Computed values

a D022 tantalum trialuminide(100) slab (5.8 Å thick) was studied in GGA-PBE, where its electron work function equals 4.38 eV. Experimentally, TaAl3 (phase not stated) has a work function of 3 eV (1500 K, approximate). The (010) surface of AgInS2 in Pna21 (4.1 Å film) was studied in LDA, where its ionization potential equals 6.19 eV. The (010) surface plane of Ge2Sb2Te5 (GST-225) in Cm, #8 (12.0 Å thick) was studied in AM05, where its CBM depth below vacuum equals 3.95 eV. Within GGA-PBEsol, an isolated sheet of HfZrS4 is found to have a CBM depth below vacuum of 5.33 eV.